Calculated properties

| formula | system | method | remark | result |
|---|---|---|---|---|
| rearranged bare β-Ga2O3(010) after 2-for-1 replacement of oxygen by fluorine (5.1 O replaced per nm²) | reaction O(surface) + 2 HF(g) → 2 F(surface) + H2O(g), 1.37 nm² cell | RPBE//r2SCAN+rVV10 | not checked against measurements; a rebuilt layer, which a real surface needn't reach | mean ΔE_rxn from zero up to this coverage -1.32 eV; mean energy change of the reaction on going from 2.9 nm⁻² to this coverage -1.62 eV |
| AlN(10-10) slab, initially bare, with F surface coverage of 8.6 atoms per square nanometre | reaction F(g) → F(surface), 0.93 nm² cell | RPBE//r2SCAN+rVV10 | not checked against measurements; a rebuilt layer, which a real surface needn't reach | mean ΔE_rxn from zero up to this coverage -4.90 eV |
| OH-terminated a-HfO2 (6.7 OH/nm² before exposure) after taking up 6.7 HCl/nm² | reaction HCl(g) → HCl(surface, split or whole), 1.20 nm² cell | RPBE//r2SCAN+rVV10 | not checked against measurements; a rebuilt layer, which a real surface needn't reach; one patch of a glass that a learned potential made | mean ΔE_rxn from zero up to this coverage -0.56 eV; mean energy change of the reaction on going from 5.0 nm⁻² to this coverage -0.74 eV |
| GaN(10-10) slab with 4.1 HCl per nm² adsorbed on its originally bare surface | reaction HCl(g) → HCl(surface, split or whole), 0.99 nm² cell | RPBE//r2SCAN+rVV10 | not checked against measurements | mean ΔE_rxn from zero up to this coverage -2.55 eV; mean energy change of the reaction on going from 3.0 nm⁻² to this coverage -2.58 eV |
| silicon (111) surface, fully chlorine-terminated with one Cl per top Si atom, after adsorbing 3.5 Cl per nm² | reaction HCl(g) → Cl(surface) + 1/2 H2(g), 1.15 nm² cell | r2SCAN+rVV10 | this method missed its lab check on metals; a rebuilt layer, which a real surface needn't reach | mean ΔE_rxn from zero up to this coverage 0.14 eV |
| initially unpassivated copper (100) surface with chlorine adsorbed to an areal density of 1.0 atoms/nm² | reaction 1/2 Cl2(g) → Cl(surface), 1.01 nm² cell | rev-vdW-DF2//r2SCAN+rVV10 | r2SCAN+rVV10 missed its lab check | mean ΔE_rxn from zero up to this coverage -2.07 eV |
| rearranged form of α-cristobalite SiO2(101) with NH2, after replacing 4.9 NH2 per nm² by Cl | reaction NH2(surface) + HCl(g) → Cl(surface) + NH3(g), 1.63 nm² cell | r2SCAN+rVV10 | not checked against measurements; the surface is metastable, as it has a lower form | mean ΔE_rxn from zero up to this coverage -0.28 eV; mean energy change of the reaction on going from 3.7 nm⁻² to this coverage -0.25 eV |
| (0001) face of beta-Si3N4 bearing, per square nanometer, 6.0 F and 6.0 NH, then modified by adsorption of 0.7 HF per square nanometer | reaction HF(g) → HF(surface, split or whole), 1.50 nm² cell | RPBE//r2SCAN+rVV10 | not checked against measurements | mean ΔE_rxn from zero up to this coverage -0.03 eV |
| originally adsorbate-free Ge(100) with buckled dimer rows in p(2×2) order, with 3.1 O nm⁻² added by adsorption | reaction H2O(g) → O(surface) + H2(g), 1.28 nm² cell | HSE06//r2SCAN+rVV10 | r2SCAN+rVV10 missed its lab check on metals; a rebuilt layer, which a real surface needn't reach | mean ΔE_rxn from zero up to this coverage 0.18 eV |
| initially bare CoSi2(111), ending in a Si-Co-Si trilayer, after adsorbing 24.6 H per nm² | reaction H(g) → H(surface), 1.10 nm² cell | rev-vdW-DF2//r2SCAN+rVV10 | not checked against measurements; a rebuilt layer, which a real surface needn't reach | mean ΔE_rxn from zero up to this coverage -2.46 eV |
| initially clean rutile SnO2(110) with 7.0 adsorbed HCl molecules per nm² | reaction HCl(g) → HCl(surface, split or whole), 1.29 nm² cell | RPBE//r2SCAN+rVV10 | not checked against measurements; a rebuilt layer, which a real surface needn't reach; sensitive to the slab's thickness | mean ΔE_rxn from zero up to this coverage -0.81 eV; mean energy change of the reaction on going from 4.7 nm⁻² to this coverage -0.08 eV |
| initially bare Al(110), after adsorbing 26.7 F per nm² | reaction 1/2 F2(g) → F(surface), 0.90 nm² cell | RPBE//r2SCAN+rVV10 | r2SCAN+rVV10 missed its lab check; a rebuilt layer, which a real surface needn't reach | mean ΔE_rxn from zero up to this coverage -4.32 eV; mean energy change of the reaction on going from 17.8 nm⁻² to this coverage -4.50 eV |